Relaxed structures from a DFT study of the aqueous cleavage of the Si-C bond of Si(OSiH3)(OH)2-CH3 (a cluster model of a low-k organosilicate) by two HF; 3 further explicit waters, its parts already together

They can include metastable forms and fragments. Learned potentials proposed many of the starting structures.

The reactants' complex (1 C, 2 F, 16 H, 6 O and 2 Si atoms, singlet), relaxed in B3LYP-D4 in a continuum of water:
27
pbc="F F F"
O 0.664 -1.369 0.825
Si 0.153 -1.231 -0.753
O -1.072 -0.141 -0.705
O 1.382 -0.64 -1.654
Si 2.691 0.354 -1.763
C -0.434 -2.839 -1.42
F 1.116 2.678 1.272
F -2.099 0.732 3.111
O -0.519 2.43 -0.874
O -3.043 -0.207 1.109
O 0.553 0.731 2.534
H 1.368 -2.003 1.036
H -0.857 0.838 -0.795
H 2.268 1.677 -2.28
H 3.659 -0.261 -2.7
H 3.317 0.521 -0.429
H -0.73 -2.737 -2.476
H -1.303 -3.199 -0.847
H 0.361 -3.599 -1.354
H 0.866 1.826 1.83
H -2.523 0.345 2.253
H -0.034 2.647 -1.686
H 0.115 2.602 -0.142
H -3.781 0.325 0.77
H -2.343 -0.192 0.399
H 0.62 -0.057 1.935
H -0.393 0.769 2.802

The products' complex (1 C, 2 F, 16 H, 6 O and 2 Si atoms, singlet), relaxed in B3LYP-D4 in a continuum of water:
27
pbc="F F F"
O -0.299 -1.389 -0.475
Si -0.94 -0.333 0.566
O -1.621 0.963 -0.141
O 0.077 0.212 1.687
Si 1.601 0.521 2.237
C 0.642 -3.225 2.527
F -2.079 -1.161 1.339
F 1.466 -0.449 -2.183
O 0.384 1.523 -2.907
O -2.269 0.79 -2.752
O 0.145 3.08 -0.724
H 0.389 -1.084 -1.119
H -1.956 0.88 -1.072
H 1.893 1.96 2.033
H 1.652 0.193 3.678
H 2.58 -0.3 1.488
H 1.071 -4.064 3.095
H 0.316 -2.44 3.224
H 1.401 -2.819 1.843
H -0.492 2.444 -0.332
H 0.903 3.085 -0.119
H 0.401 2.16 -2.138
H -0.57 1.279 -2.993
H -2.502 -0.094 -3.08
H -0.221 -3.577 1.944
H -2.957 1.383 -3.096
H 0.987 0.463 -2.528

An intermediate (1 C, 2 F, 16 H, 6 O and 2 Si atoms, singlet), relaxed in B3LYP-D4 in a continuum of water:
27
pbc="F F F"
O 0.034 1.43 1.266
Si -0.288 -0.054 1.491
O -1.04 -1.029 0.496
O 0.02 -0.75 2.879
Si 0.142 -2.113 3.836
C 2.342 -1.15 0.356
F 0.67 -0.124 -3.2
F 1.498 1.876 -2.439
O -2.425 2.18 -1.805
O -0.134 2.827 -0.821
O -1.623 -0.442 -1.935
H -0.058 2.256 0.042
H -1.279 -0.786 -0.467
H -0.555 -1.814 5.103
H 1.58 -2.366 4.063
H -0.492 -3.249 3.132
H 1.839 -2.1 0.582
H 3.381 -1.352 0.061
H 2.371 -0.508 1.252
H 1.832 -0.638 -0.473
H 1.075 0.819 -2.847
H -3.148 2.293 -1.168
H -2.284 1.205 -1.878
H 0.552 2.458 -1.491
H -1.063 2.633 -1.208
H -0.782 -0.381 -2.46
H -2.166 -1.121 -2.367

An intermediate (1 C, 2 F, 16 H, 6 O and 2 Si atoms, singlet), relaxed in B3LYP-D4 in a continuum of water:
27
pbc="F F F"
O 0.396 0.092 1.137
Si 1.092 0.384 -0.209
O 0.391 0.979 -1.487
O 2.652 0.221 -0.401
Si 4.155 -0.336 0.071
C 0.73 -2.507 -1.089
F 1.267 -0.791 3.247
F -3.066 -0.994 -0.522
O -2.089 1.318 -1.725
O -2.28 0.152 1.431
O -2.807 2.727 0.56
H 0.931 -0.433 2.385
H -0.643 1.124 -1.569
H 4.612 -1.287 -0.963
H 4.026 -0.998 1.386
H 5.046 0.84 0.15
H 1.313 -1.925 -1.818
H 1.295 -2.627 -0.153
H 0.542 -3.501 -1.521
H -2.734 -0.527 0.348
H -0.24 -2.028 -0.891
H -2.499 0.456 -1.501
H -2.372 1.913 -0.991
H -1.289 0.125 1.371
H -2.511 1.095 1.253
H -2.215 3.434 0.866
H -3.702 3.094 0.634

An intermediate (1 C, 2 F, 16 H, 6 O and 2 Si atoms, singlet), relaxed in B3LYP-D4 in a continuum of water:
27
pbc="F F F"
O -0.068 -0.906 1.004
Si 1.102 -0.903 -0.206
O 0.442 0.9 -0.659
O 0.597 -1.288 -1.74
Si 0.477 -2.663 -2.635
C 2.769 -0.133 0.093
F -2.074 1.046 -1.581
F 1.567 -2.517 0.151
O -3.34 1.466 0.411
O -1.451 1.043 2.239
O 0.429 2.76 1.244
H -0.101 -1.738 1.5
H 0.489 1.61 0.048
H 1.809 -3.277 -2.861
H -0.105 -2.282 -3.944
H -0.411 -3.656 -1.982
H 3.464 -0.833 0.576
H 3.207 0.182 -0.868
H 2.684 0.768 0.72
H -0.468 0.936 -1.039
H -0.226 2.282 1.806
H -2.647 1.213 -0.731
H -4.066 0.831 0.517
H -2.712 1.298 1.172
H -0.95 0.28 1.846
H 1.246 2.785 1.766
H -1.661 0.796 3.152

An intermediate (1 C, 2 F, 16 H, 6 O and 2 Si atoms, singlet), relaxed in B3LYP-D4 in a continuum of water:
27
pbc="F F F"
O -1.876 -0.171 -0.188
Si -0.98 -0.457 1.235
O -0.115 0.847 1.893
O 0.461 -0.735 0.137
Si 2.061 -0.449 0.444
C -0.866 -2.183 1.941
F -2.374 -0.016 2.184
F 0.114 -1.981 -1.88
O 0.642 0.266 -3.336
O 0.237 2.922 0.093
O -0.912 1.597 -1.782
H -2.811 0.019 -0.012
H -0.56 1.261 2.647
H 2.427 -0.865 1.82
H 2.834 -1.262 -0.527
H 2.422 0.976 0.253
H -0.945 -2.92 1.125
H -1.641 -2.402 2.688
H 0.122 -2.334 2.406
H -0.392 2.185 -1.117
H -1.333 0.863 -1.2
H 0.543 -0.628 -2.941
H 1.583 0.485 -3.242
H 0.191 2.23 0.799
H 0.229 -1.462 -0.989
H 1.184 3.085 -0.043
H -0.246 1.128 -2.407
